Computed values

[r2SCAN] GeSiO4 (Cmmm, no. 65): average electron effective mass = 0.37 m₀
[r2SCAN] Si2N2O (Cmc2_1, no. 36), ε_biax = +1% in the (100) plane: average electron effective mass = 0.44 m₀
[LDA] HfWO5 (I4mm, no. 107): average electron effective mass = 0.42 m₀
[rev-vdW-DF2] SnF4 (I4/mmm, no. 139): average electron effective mass = 0.58 m₀
[PBEsol] Zn6S2Se3Te (Cm), -3.6% uniaxial strain along [010], other dimensions held: average electron effective mass = 0.11 m₀
[PBE] Fe2Ga3Al3 (P2/m, no. 10) (remark: doubtful: the gap is so narrow that the bands may be inverted): average electron effective mass = 1.05 m₀
[PBE] Ba4GaTaO8 (C2/m, no. 12), under uniaxial strain of +3.6% in the [100] direction (remark: doubtful): average electron effective mass = 1.63 m₀
[PBEsol] Pt3ZnO6 (Cmmm, no. 65), uniaxially strained by +1.5% along [100], zero transverse strain (remark: doubtful: the gap is so narrow that the bands may be inverted): average electron effective mass = 0.62 m₀